AlMe3 adsorbed on bare NiO(100), adsorbed without dissociation, 0.73/nm² by r²SCAN+rVV10 (remark: no Hubbard U) → shortest Al-Ni bond length between adsorbate and surface 2.58 Å, shortest C-Ni bond length between adsorbate and surface 2.26 Å, shortest Al-O bond length between adsorbate and surface 1.83 Å, largest change in aluminum-carbon bond length on adsorption 0.097 Å, largest change in carbon-hydrogen bond length on adsorption 0.013 Å
monoclinic zirconia, tellurium incorporated on the oxygen sublattice, O site, CN = 4 (Zr), d_avg = 2.21 Å, M = 1 μB (q = +5), 0 μB (q = +4), metastable at q = +4 by HSE (remark: it has rearranged away from the named sites; one charge is never the lowest (negative U); an unsure charge correction; such values missed their lab check) → luminescence band width at 0 K for capture of an electron by the defect with charge +5 0.45 eV
3C-SiC (F-43m) with Ge on 6.25% of the C sites (3.0×10²¹ cm⁻³), periodic array of neutral dopants, at the undoped r2SCAN lattice, no spin-orbit coupling by TASK on r²SCAN geometries (remark: not checked against measurements) → mean energy of the Ge p level in the valence band (above the valence band edge) -0.71 eV, bottom of the Ge p level in the valence band (above the valence band edge) -1.11 eV, top of the Ge p level in the valence band (above the valence band edge) -0.28 eV, filling of the Ge p level in the valence band 100 %, share on Ge of the Ge p level in the valence band 31 %
gas-phase ion-pair formation e⁻ + SiH(NHtBu) → Si(NHtBu)⁺ + H⁻ + e⁻ by r²SCAN-D4//ωB97X-D3(BJ) (remark: not checked against measurements) → minimum energy thermochemically required for the reaction at 0 K 8.77 eV
aqueous conversion of [WO2(C2H4NO2)(OH)(H2O)] (distorted octahedral, singlet, ligand bound by 1 amine N and 1 carboxyl O) to [WO2(C2H5NO2)(OH)2] (trigonal bipyramidal, singlet, ligand bound by 1 carboxyl O, protonated at amine N), balanced by liquid water; ligand, in any protonation state: glycinate by r²SCAN-D4/SMD//B3LYP-D4 with no outer waters (remark: not checked against measurements) → Gibbs energy change under standard-state conditions at 25 °C -8.3 kJ mol⁻¹
ion-pair production in the gas phase (e + SiF₃(OH) → SiF₂(OH)⁺ + F⁻ + e) by ωB97M-V//ωB97X-D3(BJ) (remark: not checked against measurements) → minimum energy thermochemically required for the reaction at 0 K 11.82 eV
monoclinic (P21/c) ZrO2 with La on 6.25% of the cation sites and compensating vacancies on 1.56% of the O sites, clamped to the polar phase's (001) plane at +3% biaxial strain, in its own lowest orientation, one quasi-random Zr30La2O63 cell by LDA (remark: not checked against measurements) → ⟨ε^S⟩, static relative permittivity 20.6, clamped out-of-plane static permittivity, with the long and twofold axes both in the film plane 22.9, mean optical dielectric constant 5.23, smallest eigenvalue of the static ε_r tensor at zero strain change 17.6, intermediate principal static dielectric constant at constant strain 21.2, largest principal static relative permittivity ε^S 23.0
clean (100) surface of silicon with p(2×2) ordering of buckled dimers, C atom (in C4H10AlO; bonded to 3 H and Al) of reacted AlMe2(OiPr) (split into C4H10AlO (on Si) and CH3 (on Si)), adsorption density 0.85 nm⁻² by HSE06 ΔSCF on r²SCAN+rVV10 geometries (remark: not checked against measurements; other products may be lower) → C 1s core-electron binding energy shift (ΔCEBE) relative to C attached to 3 H and Al in an isolated (CH3)2AlOCH(CH3)2 molecule -0.51 eV
gaseous TaCl2(OMe), name: dichloro(methoxo)tantalum by B2GP-PLYP-D3(BJ)//ωB97X-D3(BJ) → relative electronic energy of the triplet (singlet = 0) 0.12 eV
hexagonal PtPb, crystal structure from r2SCAN by LAK + Boltzmann transport with a constant relaxation time (remark: the same calculation in r2SCAN missed its lab check on Hall coefficients for a constant mean free path; the mean Hall coefficient's sign depends on the scattering that is assumed) → ordinary R_H at 295 K (H ∥ a, low-field limit, negative if electron-like) 0.010 ×10⁻¹⁰ m³/C, ordinary weak-field Hall coefficient at 295 K with the field along the c axis (negative for electron-like carriers) -0.083 ×10⁻¹⁰ m³/C, orientationally averaged weak-field ordinary Hall coefficient at 295 K -0.021 ×10⁻¹⁰ m³/C
GaMe2(OiPr) adsorbed on hydroxylated α-Al2O3(0001), with 15.3 bridging OH per nm², adsorbed without dissociation, 0.73/nm² by RPBE-D3//r²SCAN+rVV10 (remark: not checked against measurements; counts from the monomer, though the vapour can be largely dimers) → energy of adsorption, negative when adsorption is favorable -1.55 eV
the bcc Mo(110) / B32 LiAl(110) junction, listed from the bottom up, matched at 4:1 surface cells, strained by up to 0.3%, close-packed rows parallel by RPBE (remark: the same calculation in r2SCAN missed its lab check; an idealized interface) → work of adhesion of LiAl on Mo 2.83 J m-2
OH-terminated amorphous SiO₂ (4.1 OH nm⁻²), C atom (in a molecule with no bond to the surface; bonded to 3 H and C) of intact adsorbed EtOH, adsorption density 0.69 nm⁻² by HSE06 ΔSCF on r²SCAN+rVV10 geometries (remark: its lab check passed, but had no case like this; one small patch, and a learned potential made the glass; the surface is metastable, as it has a lower form) → C 1s XPS binding energy referred to the vacuum level of the surface before adsorption and calibrated to a single measured peak 290.28 eV
gas-phase oxidative addition Ru(PhEt) + SiH2Cl2 → RuH(SiHCl2)(PhEt), PhEt: ethylbenzene by ωB97M-V//ωB97X-D3(BJ) (ωB97X-V for some structures) (remark: this method missed its lab check on transition metals' reaction enthalpies) → ΔH_r(T = 298 K) -249.5 kJ mol⁻¹, Δ_rG(100 °C, 1 bar) -176.3 kJ mol⁻¹, Δ_rG(200 °C, 1 bar) -156.1 kJ mol⁻¹, Δ_rG(300 °C, 1 bar) -136.1 kJ mol⁻¹, Δ_rG(400 °C, 1 bar) -116.1 kJ mol⁻¹
wurtzite ZnO containing 33.3 at.% beryllium relative to total cations, σ = 0, single SQS configuration, Zn₃₂Be₁₆O₄₈ by LDA (remark: not checked against measurements) → static dielectric tensor component ε_11 = ε_22 at constant strain (3 ∥ c) 8.91, ε_∥(0) for E ∥ c at fixed strain 9.50
amorphous In-Ga-Zn oxide (In:Ga:Zn = 4:1:1), O atom (of a hydroxyl; neighbours Zn at 2.10 Å (which has 4 O), In at 2.17 Å (5 O), In at 2.27 Å (5 O); H at 1.012 Å; 1.01 Å from the defect) at an O vacancy holding two H (charge +2; as one H on metal and a hydroxyl; the missing O was bonded to 3 In and 1 Zn; nearest metals Zn at 1.9 Å, In at 2.1 Å, In at 2.2 Å, In at 2.4 Å and In at 3.6 Å) by r²SCAN (remark: not checked against measurements; a learned potential made the glass; without the cell's charged background, about 0.2 eV higher per unit of positive charge; with the core hole its sign may differ) → O 1s XPS binding energy shift (initial-state approximation) referenced to the mean of all O sites in the defect-free film 0.78 eV, O 1s binding energy shift in the initial-state approximation, relative to the same atom without the defect 0.65 eV